Computed values

GW (G0W0 from PBE) run on AlBAs2 in P-4m2 finished: computed lowest direct bandgap = 1.310 eV
SCAN run on Hf1 Se1 in No. 216 (remark: doubtful: it includes the strain energy of another functional's geometry) finished: relative energy vs. the P-6m2 polymorph = 882.3 meV atom⁻¹
DFT (PBEsol) run on Hf2 O8 Si1 Sn1 in No. 12 finished: direction-averaged n(0) = 2.116
hybrid DFT (HSE06) run on Sr2PdAuN in P4/mmm finished: E_f = -0.41 eV atom⁻¹
DFT (r2SCAN) run on Ir4 Ni1 in No. 166, -3% biaxial strain in the (0001) plane, other dimensions held finished: wavenumber of the lowest-lying optical phonon at the Brillouin zone centre (negative if imaginary) = 72.46 cm⁻¹
DFT (r2SCAN) run on Nb4 Ta1 W1 in No. 10 finished: density of states within about 0.4 eV of the Fermi energy = 1.149 states/eV per atom, largest normal-mode wavenumber at the simulation cell's Brillouin-zone center = 217.1 cm⁻¹, enthalpy of mixing ΔH_mix from the I4/mmm end members Nb2W and Nb2Ta = 8.424 meV atom⁻¹
BEEF-vdW run on Cd2 Mg1 S3 in No. 164 finished: V/N = 20.2 Å^3/atom
GFN1-xTB (tight binding) run on Al1 Ga4 N5 in No. 119 finished: V/N = 12.8 Å^3/atom
GFN1-xTB (tight binding) run on rock-salt aluminium phosphide (remark: without LO-TO splitting) finished: highest-frequency Γ mode without LO–TO splitting = 208 cm⁻¹; vs experiment: AlP (zincblende, F-43m): zone-centre TO phonon = 54.5 meV
DFT (PBEsol) run on GaAsS3Se in P1 (remark: without LO-TO splitting) finished: highest-frequency Γ mode without LO–TO splitting = 389 cm⁻¹
DFT (r2SCAN) run on molybdenum diarsenide (MoAs2) in No. 205 finished: E_f = 0.20 eV atom⁻¹
vdW-DF-cx run on Ag1 O2 Sc1 in No. 194, +1% biaxial strain in the (0001) plane finished: V/N = 13.9 Å^3/atom
DFT (r2SCAN) run on Ag2 Mg1 Sn1 Te4 in No. 82 finished: computed lowest direct bandgap = 0.627 eV
BEEF-vdW run on La3YO in Pm-3m finished: bulk modulus K = 52 GPa
DFT (PBEsol) run on La2 Mg1 O6 Zr1 in No. 12 finished: G_VRH = 70.19 GPa, Young's modulus E in the Hill approximation = 180.7 GPa, Hill-averaged Poisson ratio = 0.287, longitudinal wave speed c_L in a polycrystal = 6.143 km s⁻¹, S-wave velocity of the polycrystalline material = 3.355 km s⁻¹
r2SCAN+D3(BJ) run on ZrTaSnSe6 in P3m1 finished: density of states within about 0.2 eV of the Fermi energy = 0.292 states/eV per atom